compound; space group; method; density of states within about 0.2 eV of the Fermi level [states/eV per atom]
LiZrNbAg; Pmm2; r2SCAN; 0.858